MgHfPdIn (space group No. 216) | PBEsol | volume 18.6 Å³ per atom
Hg4SeTe3 (space group No. 166) | SevenNet-0 (machine-learned potential) (remark: without LO-TO splitting) | highest zone-center phonon 105 cm⁻¹
Ti (titanium) (space group No. 191), uniaxial strain ∥ [0001]: -0.75% | MEAM (force field) | lowest optical phonon at the zone centre (negative if imaginary) 74.33 cm⁻¹
MgSnSe2 (space group No. 164), keeping the MgGeSe2 lattice | HSE06 | computed smallest direct gap 0.616 eV